First-principles data

Within PBEsol, Pd substituting for Ta (7-fold site) in Ta3B4 (Immm) (1 in 15) is found to have a density of states within about 0.4 eV of the Fermi level of 0.261 states/eV per atom.
The (100) surface of In8Sn3 (C2/m) (10.2 Å film) was studied in HSE12, where its density of states within about 0.2 eV of the Fermi level equals 0.316 states/eV per atom.
Within HSEsol, a thin film exposing the (11-20) face of SrGeF (around 8 Å in thickness, indices relative to the ordered structure's axes, outermost Ge exchanged for Pb) is found to have an ionization potential of 3.58 eV.
Cs2TcCl4I2 (I4/mmm) was studied in HSE06, where its density of states within about 0.4 eV of the Fermi level equals 0.525 states/eV per atom.